Calculated properties

In$_{2}$Pb$_{3}$Cl$_{8}$ in C2/m by r2SCAN+rVV10 -> shortest Pb–Cl bond length 2.84 Å, shortest In–Cl bond length 2.95 Å